{"formula": "monocation [Co(C2H2N3)(H2O)5]⁺ in water solution", "case": "octahedral, quartet, ligand bound by 1 ring N; ligand, in any protonation state: 1,2,4-triazole", "xc": "B3LYP-D4/C-PCM with no outer waters", "Co-N(ring) coordination bond length [Å]": 2.051, "d_min(Co–OH2) [Å]": 2.137, "length of the longest cobalt–water bond [Å]": 2.178}
{"formula": "aqueous-phase [Co(C2H3N3)(OH)(H2O)4]2+", "case": "octahedral, singlet, ligand bound by 1 ring N, protonated at ring N; ligand, in any protonation state: 1,2,4-triazole", "xc": "B3LYP-D4/C-PCM with no outer waters", "Co-N(ring) coordination bond length [Å]": 1.905, "d(Co–OH) [Å]": 1.837, "d_min(Co–OH2) [Å]": 1.923, "length of the longest cobalt–water bond [Å]": 1.988}